Computed values

Q³ α-cristobalite SiO2(101) surface (4.9 SiOH nm⁻²), gain peak (mostly the O-H stretch of hydrogen-bonded OH bonded to Si) in the infrared difference spectrum (after less before, reacting groups only, field normal to the surface, 20 cm-1 line width) of the step O-Hf(C5H5)(OH)2* + H2O → O-Hf(OH)3* + CpH (earlier: HfCp(NMe2)3 binds at O-H and loses NMe2 as HNMe2, then H2O replaces the grafted group's NMe2 with OH, releasing HNMe2 (twice)), slab model with a cell area of 1.6 nm²; r2SCAN+rVV10 (remark: such values missed their lab check in r2SCAN+rVV10; the product may have lower forms); harmonic frequency 3142 1/cm